Calculated properties

rigid-ion Morse (force field) run on BaSrCaMgSi₂O₈ in P3m1, no. 156, uniaxial strain ε = -3% along [0001] finished: energy relative to the unstrained structure = 8.729 meV/atom, σ_uniaxial (tensile > 0) = -7.352 GPa
PET-MAD-S 1.6 (machine-learned potential) run on MgRu6As2P2 in Amm2, +2% biaxial strain in the (001) plane, other dimensions held finished: energy relative to the unstrained structure = 15.21 meV/atom, half-trace of the in-plane stress tensor (compression negative) = 8.121 GPa